Computed values

rev-vdW-DF2 predicts that C₅H₅N on bare Ru(10-10) (coverage 1.09 × 10¹⁴ cm⁻², molecular state) (remark: the same calculation in r2SCAN+rVV10 missed its lab check) has an adsorption energy E_ads (negative = exothermic) of -2.94 eV.